First-principles data

[r2SCAN] Mn4Ni2Pt2B (P4/mmm): energy by which the lowest altermagnetic ordering is favored over its best non-AM competitor = -52.9 meV per magnetic atom
[r2SCAN] cubic Co2Ni (No. 227): energy by which the lowest altermagnetic ordering is favored over its best non-AM competitor = -296.0 meV per magnetic atom
[r2SCAN] Bi4MnFe3O12 (Cc): energy by which the lowest altermagnetic ordering is favored over its best non-AM competitor = 21.0 meV per magnetic atom, mean altermagnetic spin-splitting energy ⟨ΔE⟩ = 0.035 eV, largest altermagnetic band splitting = 0.16 eV
[r2SCAN+U] monoclinic NiVO3 (No. 9): energy by which the lowest altermagnetic ordering is favored over its best non-AM competitor = -13.8 meV per magnetic atom
[r2SCAN+U] tetragonal spinel Cu2GeO4: energy by which the lowest altermagnetic ordering is favored over its best non-AM competitor = -13.3 meV per magnetic atom
[r2SCAN] hexagonal Ba5Ru2O10 (No. 194): energy by which the lowest altermagnetic ordering is favored over its best non-AM competitor = -8.0 meV per magnetic atom
[r2SCAN+U+rVV10] tetragonal CuO (No. 131): energy by which the lowest altermagnetic ordering is favored over its best non-AM competitor = -5.1 meV per magnetic atom
[r2SCAN+U+rVV10] tetragonal Na2VI4 (No. 141): energy by which the lowest altermagnetic ordering is favored over its best non-AM competitor = 0.8 meV per magnetic atom, mean altermagnetic spin-splitting energy ⟨ΔE⟩ = 0.032 eV, largest altermagnetic band splitting = 0.16 eV
[r2SCAN] tetragonal ScTcO4 (No. 109): energy by which the lowest altermagnetic ordering is favored over its best non-AM competitor = -115.2 meV per magnetic atom
[r2SCAN+U] tetragonal Ti4O5 (No. 87): energy by which the lowest altermagnetic ordering is favored over its best non-AM competitor = -166.8 meV per magnetic atom
[r2SCAN] Mn2TiSe4 (Cmmm): energy by which the lowest altermagnetic ordering is favored over its best non-AM competitor = -2.7 meV per magnetic atom
[r2SCAN+U] CuSiO3 (C2/c): energy by which the lowest altermagnetic ordering is favored over its best non-AM competitor = -1.5 meV per magnetic atom
[r2SCAN+U] monoclinic Cu2MoO5 (No. 12): energy by which the lowest altermagnetic ordering is favored over its best non-AM competitor = -4.3 meV per magnetic atom
[r2SCAN+U] tetragonal ZnNi2O4 (No. 141): energy by which the lowest altermagnetic ordering is favored over its best non-AM competitor = -2.4 meV per magnetic atom
[r2SCAN] tetragonal SrCe2Se4 (No. 122): energy by which the lowest altermagnetic ordering is favored over its best non-AM competitor = -16.0 meV per magnetic atom
[r2SCAN] Gd2GeO5 (P21/c): energy by which the lowest altermagnetic ordering is favored over its best non-AM competitor = -0.1 meV per magnetic atom
[r2SCAN+U] monoclinic GeVF5 (No. 15): energy by which the lowest altermagnetic ordering is favored over its best non-AM competitor = -6.8 meV per magnetic atom
[r2SCAN] hexagonal FeRu (No. 194): energy by which the lowest altermagnetic ordering is favored over its best non-AM competitor = -41.7 meV per magnetic atom
[r2SCAN+U] monoclinic Fe2VO5 (No. 15): energy by which the lowest altermagnetic ordering is favored over its best non-AM competitor = -11.9 meV per magnetic atom
[r2SCAN+U] monoclinic GaV2O4 (No. 13): energy by which the lowest altermagnetic ordering is favored over its best non-AM competitor = -15.1 meV per magnetic atom
[r2SCAN+U+rVV10] monoclinic CuSiF6·4H2O (No. 14): energy by which the lowest altermagnetic ordering is favored over its best non-AM competitor = -0.1 meV per magnetic atom
[r2SCAN] monoclinic InOsO4 (No. 14): energy by which the lowest altermagnetic ordering is favored over its best non-AM competitor = -2.1 meV per magnetic atom
[r2SCAN+U] Mo2O5 (P-1): energy by which the lowest altermagnetic ordering is favored over its best non-AM competitor = -200.8 meV per magnetic atom
[r2SCAN] tetragonal ErFeC (No. 131): energy by which the lowest altermagnetic ordering is favored over its best non-AM competitor = -145.4 meV per magnetic atom